Simulation summary

| Compound | Symmetry | System | Functional | Remark | Result |
|---|---|---|---|---|---|
| polar orthorhombic ZrO2 | - | - | WC | - | harmonic average of the effective mass of holes over crystal directions 1.931 m0 |
| Pb2ScTaO6 | P4/mmm | at a pressure of 4 GPa | DFT-PBE | doubtful | harmonic average of the effective mass of holes over crystal directions 0.499 m0 |
| HfSn3O8 | Cmmm | at a pressure of 4.5 GPa | DFT-r2SCAN | - | harmonic average of the effective mass of holes over crystal directions 0.975 m0 |
| orthorhombic tridymite (SiO2) | C2221 | +2% biaxial strain in the (001) plane | DFT-PBEsol | doubtful | harmonic average of the effective mass of holes over crystal directions 2.671 m0 |
| Mg2SSe | R-3m | - | PBEsol+D3(BJ) | - | harmonic average of the effective mass of holes over crystal directions 0.399 m0 |
| PbHgZn3S5 | R3m | - | DFT-PBEsol | - | harmonic average of the effective mass of holes over crystal directions 0.601 m0 |
| Ba4GaTaO8 | C2/m | +2.4% uniaxial strain along [100] | DFT-PBE | doubtful | harmonic average of the effective mass of holes over crystal directions 3.382 m0 |
| In3GaSe4 | Pm | - | r²SCAN+D3(BJ) | - | harmonic average of the effective mass of holes over crystal directions 0.234 m0 |
| Sc2O3 | Pbcn | - | DFT-PBE | doubtful | harmonic average of the effective mass of holes over crystal directions 1.385 m0 |
| CaHF | F-43m | - | TPSS | - | harmonic average of the effective mass of holes over crystal directions 2.234 m0 |
| Sn2CSiO8 | C2 | - | DFT-PBE | doubtful | harmonic average of the effective mass of holes over crystal directions 6.067 m0 |
| MnCl2 | C2/m | biaxial ε_∥ = -3%, (001) plane | DFT (LDA) | doubtful | harmonic average of the effective mass of holes over crystal directions 1.459 m0 |
| SnSi5C6 | C2 | - | DFT-r2SCAN | - | harmonic average of the effective mass of holes over crystal directions 0.516 m0 |
| ScAlGa2N4 | Pm | - | DFT-PBE | doubtful | harmonic average of the effective mass of holes over crystal directions 0.601 m0 |
| HfSiO4 | P-421m | - | WC | - | harmonic average of the effective mass of holes over crystal directions 2.147 m0 |
| In2GaAlN4 | Pm | +2% uniaxial strain along [010] | DFT-r2SCAN | - | harmonic average of the effective mass of holes over crystal directions 0.379 m0; energy relative to the unstrained structure 3.271 meV per atom; uniaxial stress (tension positive) 4.019 GPa |
| CsSrCl3 | Cmcm | - | PBEsol+D3(BJ) | doubtful: it relaxed to a cell whose proportions differ from the given one's by over 8% | harmonic average of the effective mass of holes over crystal directions 1.481 m0 |
| SrPb2Zr2Nb2O12 | R-3m | on the lattice of Ba2SrZr2Nb2O12 | DFT-PBEsol | - | harmonic average of the effective mass of holes over crystal directions 1.569 m0 |
| W4SeTe7 | P3m1 | - | rev-vdW-DF2 | - | harmonic average of the effective mass of holes over crystal directions 1.347 m0 |
| In2GaAl3N6 | P3m1 | - | DFT (LDA) | doubtful | harmonic average of the effective mass of holes over crystal directions 0.810 m0 |
| Ga3Al2P5 | R3m | - | DFT-PBEsol | - | harmonic average of the effective mass of holes over crystal directions 0.260 m0 |
| YScIn2N4 | Fmmm | +3% [010] uniaxial strain, lateral dimensions fixed | vdW-DF | - | harmonic average of the effective mass of holes over crystal directions 0.515 m0; energy relative to the unstrained structure 7.753 meV per atom; uniaxial stress (tension positive) 5.733 GPa |
| Hf2ZrSiO8 | C222 | keeping the Hf2ZrTiO8 lattice | DFT-PBEsol | doubtful | harmonic average of the effective mass of holes over crystal directions 3.805 m0 |
| CdGeSi2O7 | C2 | - | DFT-r2SCAN | doubtful | harmonic average of the effective mass of holes over crystal directions 2.485 m0 |